With LDA on r²SCAN+rVV10 geometries, we obtain for a shorted capacitor of polar (Pca21) Hf0.5Zr0.5O2 (001) on W(110) and under Mo(110) (8 cation planes thick, ordered alloy, bcc W and bcc Mo strained to fit the film, abrupt single-domain model, polarization counted from cubic fluorite) (remark: not checked against measurements) an energy of the up-polarized state relative to the down-polarized state of 0.12 J/m^2.